First-principles data

CrRh6Pd (P4/mmm, #123) by PBEsol → volume 13.4 Å³/atom